When amorphous Zn0.7La0.3O0.84N0.21 on 4H-SiC is calculated with r2SCAN with hybrid band edges (remark: a learned potential made the glass; this method failed a lab check: barrier for electrons), the electron barrier is -1.105 eV.

We ran r2SCAN+rVV10 on Pm-3m CuAu3(110) on Pna21 CdP2(100) and found that its shortest distance across is 2.34 Å and its interface dipole is 0.88 eV.

We ran r2SCAN with HSE06 band edges on a Na contact on Si(110) and found that its electron barrier is 0.69 eV and its hole barrier is 0.43 eV. Experimentally, Na on Si has a Schottky barrier for electrons of 0.43 eV (300 K, n-type).

We ran r2SCAN+rVV10 with HSE06 band edges on a P3121 Te(10-10)/Pnma CaMnO3(001) junction and found that its valence offset (film less substrate) is 2.30 eV and its conduction offset (film less substrate) is 0.80 eV.

When Cr(110) on Zr-ended SrZrO3(101) (orthorhombic perovskite structure) is calculated with r2SCAN+rVV10 with HSE06 band edges, the electron barrier is 1.58 eV.

When V(110) on Sr2TiO4(001) (K2NiF4 structure) is calculated with r2SCAN+rVV10 (remark: this method failed a lab check: a work of adhesion's change between two substrates), the work of separation is 1.64 J/m², the work of adhesion (at most twice the metal's surface energy) is 1.64 J/m² and the contact angle is 116 degrees.

We ran r2SCAN+rVV10 on F-43m TiPtSn(110)/Pn-3m Cu2O(110) and found that its work of separation is 2.49 J/m², its shortest distance across is 1.88 Å and its interface dipole is 0.43 eV.

We ran r2SCAN+rVV10 on P213 RhSi(100)/Fm-3m YN(100) and found that its shortest distance across is 1.89 Å and its interface dipole is 1.93 eV.

When a film of Zn3Ni on HfO2 is calculated with r2SCAN with HSE06 band edges (remark: a learned potential made the glass; doubtful), the hole barrier is 3.926 eV.

We ran r2SCAN+rVV10 on F-43m BAs(110)/Fd-3m MgAl2O4(110) and found that its work of separation is 1.49 J/m², its shortest distance across is 1.44 Å and its interface dipole is 1.55 eV.

When I-42d AgGaTe2(110) on R-3m CuAlO2(01-12) is calculated with r2SCAN+rVV10, the work of separation is 0.54 J/m², the shortest distance across is 2.03 Å and the interface dipole is 0.51 eV.

We ran r2SCAN+rVV10 on P-3m1 BaMg2As2(0001)/I4/mmm La2O2Te(101) and found that its work of separation is 1.05 J/m², its shortest distance across is 1.97 Å and its interface dipole is 1.78 eV.

When P21/m HfSe3(001)/R-3m GeSb2Te4(0001) is calculated with r2SCAN+rVV10, the work of separation is 0.31 J/m², the shortest distance across is 3.79 Å and the interface dipole is 0.28 eV.

When an I-42d MgGeAs2(110)/I-42d CdSiAs2(110) junction is calculated with r2SCAN+rVV10 with dielectric-dependent hybrid r2SCAN band edges (remark: not checked against measurements), the valence offset (film less substrate) is -0.16 eV and the conduction offset (film less substrate) is -0.02 eV.

When a BiSc0.25Al0.75O3/AgSbO3 heterostructure, pseudomorphic on AgSbO3(001) is calculated with a dielectric-dependent hybrid + spin-orbit coupling, the hole barrier from the first layer into the second is 0.172 eV, the theoretical first layer's gap is 2.888 eV and the theoretical second layer's gap is 1.001 eV.

When Au(111) on SiO2(0001) (quartz structure) is calculated with r2SCAN+rVV10 with HSE06 band edges, the electron barrier is 3.08 eV. In the lab, Au on SiO2 (amorphous) shows a Schottky barrier for electrons of 4.2 eV (film, metal-SiO2-Si(100) tunnel diodes, oxide 2-4 nm, mean value, C-V curves).

We ran HSE on Hf_Ni substitutional defect at the interface between NiSi(100) and Si(111) (1.3×10¹⁴ per cm²) (remark: another sort of site lies lower; an idealized interface; the same calculation in r2SCAN failed its lab check) and found that its shift of the electron barrier (doped less clean) is 0.08 eV.

When a VNi3 contact on F-terminated diamond(111) is calculated with r2SCAN with HSE06 band edges (remark: this method failed its lab check), the electron barrier is 1.43 eV and the hole barrier is 3.87 eV.

When Fm-3m CaF2(111)/I41/amd Mo2N(101) is calculated with r2SCAN+rVV10 (remark: an idealized interface; this method failed its lab check), the inverse interface capacitance with relaxed ions is -1.3 m²/F and the added equivalent oxide thickness with relaxed ions is -0.5 Å.

We ran r2SCAN+rVV10 on P4/mbm Nb3Si2(100)/P-4m2 Si3Ge(110) [diamond structure (100)] and found that its shortest distance across is 2.31 Å and its interface dipole is -1.07 eV.

When I4/mmm HfH2(101)/P63/mmc Ti2AlN(0001) is calculated with r2SCAN+rVV10, the work of separation is 3.59 J/m², the shortest distance across is 1.95 Å and the contact potential is -1.11 eV.

We ran r2SCAN+rVV10 with HSE06 band edges on a P213 RuSi(100)/Pnma PbBr2(100) junction and found that its valence offset (film less substrate) is 2.60 eV.

We ran r²SCAN on a VSi2 contact on Si(110), with B segregation and found that its interface energy is 1.64 J/m².

We ran r²SCAN on a HfNi2Ga contact on 3C-SiC(110) and found that its interface energy is 1.80 J/m².